Calculated properties

| crystal | space group | case | theory | result |
|---|---|---|---|---|
| ScInAl4N6 (scandium indium aluminum nitride) | Cm | biaxially strained by +3% in the (001) plane | DFT-PBE | electron band mass 0.29 mₑ |
| Cd8S5Se3 | P3m1 | - | DFT-PBEsol | volume 25.8 Å³/atom |